Calculated properties

Calculations on fcc Pt(100) on a hexagonal GdInO3(10-10) substrate with r²SCAN+rVV10 with HSE06 band edges (remark: this method failed a lab check: a barrier's change between two metals on one substrate; 4f levels left out) yield an n-SBH of 1.29 eV and a p-SBH of 2.25 eV. With HSE06 with r²SCAN's spin-orbit shift, we obtain for a MoTe2/WSSe van der Waals heterostructure a calculated Eg(bottom layer) of 1.90 eV and a calculated Eg(top layer) of 1.37 eV. Calculations on a film of hexagonal MnAs(10-10) on bcc Cr(100) with r²SCAN+rVV10 yield a work of separation of 1.99 J m⁻², a shortest interfacial contact distance of 2.38 Å and a V_CPD of 1.06 eV. With r²SCAN+rVV10, we obtain for a film of cubic RbCl(110) on tetragonal CuInS2(110) a work of separation of 0.438 J m⁻², a shortest interfacial contact distance of 2.57 Å and an interface dipole Δ of -2.01 eV. With r²SCAN+rVV10, we obtain for a film of body-centered tetragonal In(110) on cubic LuS(100) a work of separation of 1.15 J m⁻², a shortest interfacial contact distance of 3.08 Å and a V_CPD of 1.66 eV. With r²SCAN+rVV10, we obtain for a film of cubic ZnGa2O4(110) on cubic RbAu(110) a work of separation of 1.18 J m⁻², a shortest interfacial contact distance of 2.45 Å and an interface dipole Δ of 1.76 eV. Calculations on the cubic SrO(100)/rhombohedral Ga2O3(0001) interface, lattice match 2 with r²SCAN+rVV10 with HSE06 band edges yield a band offset VBM(film) − VBM(substrate) of 2.05 eV and a band offset CBM(film) − CBM(substrate) of 2.19 eV. With r²SCAN+rVV10 with HSE06 band edges, we obtain for the rhombohedral RbLuS2(10-14)/β-FeSi2(201) interface a band offset VBM(film) − VBM(substrate) of -1.66 eV and a band offset CBM(film) − CBM(substrate) of -0.0453 eV.